When substitutional Ti on the Sc site at the Al3Sc(111)/Ru(0001) coincidence interface (solute on the most open Sc site, 0.87 nm² per solute atom, 3:13 surface-cell match, 16.1° rotation, Ru strain 2.7% and 2.7%) is calculated with r2SCAN (remark: not checked against measurements; an idealized interface, with no sites tried inside the Ru), the segregation energy relative to a substitutional site in bulk Al3Sc (negative = favorable segregation) is -0.01 eV.

When Ni substituting for Sc at the coincidence interface of Al3Sc(111) with Ti(0001) (substituting for Sc 3.1 Å from the interface plane, one solute atom per 0.87 nm², matched at 1:4 surface cells, rotated by 0°, Ti strained by -1.6% and -1.6%) is calculated with r2SCAN (remark: not checked against measurements; an idealized interface, with no sites tried inside the Ti), the segregation energy relative to a substitutional site in bulk Al3Sc (negative = favorable segregation) is 0.05 eV.

We ran rev-vdW-DF2 on Ru substituting for Sc at the coincidence interface of Al3Sc(111) with two sheets of graphene (one solute atom per 0.87 nm², matched at 3:16 surface cells, rotated by 30°, graphene strained by 1.8% and 1.8%) (remark: not checked against measurements; an idealized interface, with no sites tried inside the graphene) and found that its segregation energy at the most stable site, relative to a substitutional site in bulk Al3Sc (negative = favorable segregation) is -1.03 eV.

We ran r2SCAN on substitutional Zn on the Al site at the Σ5 (310)[001] symmetric tilt grain boundary in L1₂-ordered Al3Sc (solute swapped for an Al atom 1.2 Å from the plane of the boundary, one per 1.06 nm² of boundary area) (remark: not checked against measurements) and found that its segregation energy relative to a substitutional site in bulk Al3Sc (negative = favorable segregation) is -0.08 eV.